{"compound": "five-coordinate site of α-AlF₃(01-12)", "system": "reaction Al* + 3 F* + Ga(NMe2)3(g) → Al vacancy + AlF2(NMe2)(g) + GaF(NMe2)2(g) at a top Al atom (originally bonded to 5 F), 1.92 nm² surface cell", "method": "r2SCAN+rVV10", "remark": "this method missed its lab check on which materials etch", "overall reaction energy per atom removed [eV]": 5.85}
{"compound": "formation of Mo* and Cl* from MoCl* on the Mo(321) surface with Si preadsorbed at an areal density of 16.2 nm⁻²", "system": "surface cell area 1.11 nm²", "method": "RPBE//rev-vdW-DF2", "remark": "the surface itself rearranges; the layer rearranges into a higher form than its reference, and a lower one may exist", "reverse activation barrier from the separately adsorbed products [eV]": 0.37}
{"compound": "clean Co(0001) surface", "system": "surface Co atom (bonded to 9 Co, and to 2 C of the adsorbate; 0.1 Å above the adsorbate-free surface's top heavy atom; one of 2 alike) beside reacted PhSH (split into C6H5S (on Co) and H (on Co)), coverage 1.19 × 10¹⁴ cm⁻²", "method": "PBEsol ΔSCF on r2SCAN+rVV10 geometries", "remark": "its lab check passed, but had no case like this; its calibration, in a metal, may not carry over; other products may be lower; about the mean of a spin-split line", "core-level Co 2p3/2 binding energy (from the Fermi level, calibrated to one measured line) [eV]": 778.23}
{"compound": "clean RuAl(110) surface", "system": "C atom (bonded to 3 H and C; one of 2 alike) of intact adsorbed tricarbonyl(2,3-dimethylbutadiene)ruthenium, coverage 1.00 × 10¹⁴ cm⁻²", "method": "PBEsol ΔSCF on r2SCAN+rVV10 geometries", "remark": "its lab check passed, but had no case like this; at best metastable, as a reacted form is lower; the hole is probably overscreened in this small cell; a charge-transfer final state, so the main line may lie higher", "core-level C 1s binding energy (from the Fermi level, calibrated to one measured line) [eV]": 284.81}
{"compound": "cubic BAs", "system": "C incorporated on the As sublattice, q = -1, n_def = 1 × 10²⁰ cm⁻³, no scattering by free carriers", "method": "HSE06 (partly with r2SCAN force constants) + T-matrix and Boltzmann transport", "remark": "the same calculation in r2SCAN missed its lab check on dopants that give free carriers; from a small supercell, whose images affect the defect strongly", "mean phonon-defect scattering rate from the mass change alone (1.5 THz) [ns⁻¹]": 0.14, "mean phonon-defect scattering rate from the mass change alone (2 THz) [ns⁻¹]": 0.43, "mean phonon-defect scattering rate from the mass change alone (3 THz) [ns⁻¹]": 2.0, "mean phonon-defect scattering rate from the mass change alone (4 THz) [ns⁻¹]": 6.6, "mean phonon-defect scattering rate from the mass change alone (6 THz) [ns⁻¹]": 36, "mean phonon-defect scattering rate from the mass change alone (8 THz) [ns⁻¹]": 66}
{"compound": "α-Al2O3", "space_group": "R-3c", "system": "Be on Al's site, charge +3, Be relaxed off the site, no free-carrier scattering, 1e20 defects/cm³", "method": "PBEsol (partly with r2SCAN force constants) + T-matrix and Boltzmann transport", "remark": "the same calculation in r2SCAN missed its lab check on dopants that give free carriers", "mean phonon-defect scattering rate from the mass change alone (2 THz) [ns⁻¹]": 0.034, "mean phonon-defect scattering rate from the mass change alone (3 THz) [ns⁻¹]": 0.17, "mean phonon-defect scattering rate from the mass change alone (4 THz) [ns⁻¹]": 0.56, "mean phonon-defect scattering rate from the mass change alone (6 THz) [ns⁻¹]": 3.3, "mean phonon-defect scattering rate from the mass change alone (8 THz) [ns⁻¹]": 15, "mean phonon-defect scattering rate from the mass change alone (12 THz) [ns⁻¹]": 23}
{"compound": "substrate-free HfO₂ film with a thickness of 8 cation layers, cut parallel to the (110) plane of the polar Pca21 crystal", "system": "P ∥ c, 1 × (O → 2 F) per face, 36 Å² cell", "method": "r2SCAN+rVV10", "remark": "not checked against measurements; the k-mesh can miss a band edge", "electron affinity (from the bulk band edge, mean of both faces) [eV]": 3.39}
{"compound": "gas-phase dissociation MoCp(allyl)(CO)2⁺ → MoCp(allyl)(CO)⁺ + CO", "method": "ωB97M-V//ωB97X-D3(BJ)", "remark": "not checked against measurements; far from the other functionals", "dissociation energy at 0 K [eV]": 1.46}